Within r2SCAN+rVV10 with HSE06 band edges, the monoclinic ScAl3N4(010) [wurtzite (11-20)]/orthorhombic AlGaN2(100) [wurtzite (11-20)] interface is found to have a valence band offset E_v(ScAl3N4) − E_v(AlGaN2) of -0.272 eV and a conduction band offset E_c(ScAl3N4) − E_c(AlGaN2) of 0.379 eV. double-layer CdCl(OH) was studied in r2SCAN+rVV10, where its shear stiffness equals 12.3 GPa/nm and its interlayer distance between facing atomic planes equals 1.96 angstrom. Within r2SCAN with HSE06 band edges, a TiN/Ga2AsSb(110) Schottky junction (remark: this method failed a lab check: a barrier's change between two contacts on one III–V crystal; this method failed a lab check: a barrier's change between two nitrides or other such compounds on Si or Ge) is found to have an n-type Schottky barrier height of 0.00580 eV and a p-type Schottky barrier height of 0.406 eV. the orthorhombic Ni2Si(100)/orthorhombic Sb2S3(101) interface was studied in r2SCAN+rVV10 (remark: this method failed a lab check: work of separation), where its work of separation W_sep equals 1.78 J/m². Within r2SCAN+rVV10, the α-GaF3(10-14)/cubic GaAs(110) interface is found to have a work of separation W_sep of 0.772 J/m², a shortest film–substrate distance of 2.00 angstrom and an interface dipole potential of 2.11 eV. Within r2SCAN+rVV10, the orthorhombic Ba2In2O5(100)/cubic InP(100) interface is found to have a shortest film–substrate distance of 1.57 angstrom and an interface dipole potential of -1.97 eV. Within r2SCAN+rVV10, I4/mmm In(101) on Pm-3m HfIr3(100), fit 3 is found to have a work of separation W_sep of 3.83 J/m², a shortest film–substrate distance of 2.67 angstrom and a ΔΦ (In relative to HfIr3) of -1.13 eV. LiGeSe2 [P-1] was studied in r2SCAN, where its net magnetic moment μ equals 0.0 μ_B/atom. the TaN(10-10) (P-62m)/quartz-type AlAsO4(0001) interface was studied in r2SCAN+rVV10 (remark: this method failed a lab check: work of separation), where its work of separation W_sep equals 3.52 J/m². Within r2SCAN+rVV10, Fm-3m Ag(111) on Pnma Sr2Sn(001), fit 4 (remark: this method failed a lab check: work of separation) is found to have a work of separation W_sep of 1.34 J/m². Within r2SCAN+rVV10 with HSE06 band edges, the zircon-type TaBO4(100)/tetragonal ZnSnP2(101) interface is found to have a valence band offset E_v(TaBO4) − E_v(ZnSnP2) of -3.04 eV and a conduction band offset E_c(TaBO4) − E_c(ZnSnP2) of 0.533 eV. Within r2SCAN+rVV10 with HSE06 band edges, the cubic C(111)/trigonal Sm2O2S(0001) interface, lattice match 2 (remark: 4f levels left out) is found to have a valence band offset E_v(C) − E_v(Sm2O2S) of 1.05 eV and a conduction band offset E_c(C) − E_c(Sm2O2S) of 2.42 eV. Within r2SCAN+rVV10, the α-Al(100)/hexagonal Nb3Te4(10-10) interface is found to have a work of separation W_sep of 1.40 J/m² and a shortest film–substrate distance of 2.69 angstrom. Ag on Ge(110) was studied in r2SCAN with HSE06 band edges, where its n-type Schottky barrier height equals 0.635 eV and its p-type Schottky barrier height equals 0.0177 eV. Experimentally, Ag on Ge has a Schottky barrier for electrons of 0.54 eV (300 K, n-type). Within r2SCAN+rVV10 with HSE06 band edges, a cubic ScAl3(110)/rhombohedral BaSiF6(11-20) stack (remark: this method failed a lab check: a barrier's change between two metals on one substrate) is found to have an n-type Schottky barrier height of 2.75 eV and a p-type Schottky barrier height of 7.57 eV. Within r2SCAN+rVV10 with HSE06 band edges, the orthorhombic PtF4(100)/cubic Si(110) interface, lattice match 3 is found to have a valence band offset E_v(PtF4) − E_v(Si) of -0.432 eV and a conduction band offset E_c(PtF4) − E_c(Si) of 1.75 eV. the B2 HoHg(110)/bcc Cr(110) interface was studied in r2SCAN+rVV10, where its work of separation W_sep equals 3.16 J/m², its shortest film–substrate distance equals 2.69 angstrom and its ΔΦ (HoHg relative to Cr) equals -1.01 eV. Within r2SCAN+rVV10, the orthorhombic CsCuO(110)/rhombohedral CuInO2(01-12) interface is found to have a work of separation W_sep of 0.727 J/m², a shortest film–substrate distance of 2.26 angstrom and an interface dipole potential of -3.49 eV. Within r2SCAN+rVV10 with HSE06 band edges, I41/amd HfSiO4(100) on P42/mnm TiO2(110) is found to have a valence band offset E_v(HfSiO4) − E_v(TiO2) of -1.63 eV and a conduction band offset E_c(HfSiO4) − E_c(TiO2) of 2.29 eV. Within r2SCAN+rVV10 with HSE06 band edges, the hexagonal CdSe(11-20)/β-Li3Sb(100) interface is found to have a valence band offset E_v(CdSe) − E_v(Li3Sb) of -1.55 eV and a conduction band offset E_c(CdSe) − E_c(Li3Sb) of -1.12 eV. the monoclinic Pt5Se4(001)/antifluorite Na2Te(111) interface was studied in r2SCAN+rVV10, where its shortest film–substrate distance equals 2.76 angstrom and its interface dipole potential equals 1.75 eV. Im-3m Li(110) on P63/mcm Hf5Ge3(10-10) was studied in r2SCAN+rVV10, where its work of separation W_sep equals 1.90 J/m², its shortest film–substrate distance equals 2.56 angstrom and its ΔΦ (Li relative to Hf5Ge3) equals -1.09 eV. Within r2SCAN+rVV10, the α-Al(110)/monoclinic YNbO4(010) interface, lattice match 2 is found to have a shortest film–substrate distance of 1.83 angstrom and an interface dipole potential of 0.458 eV. Within r2SCAN, ThCo2As2 [P4/nmm] is found to have a bulk modulus B of 158 GPa.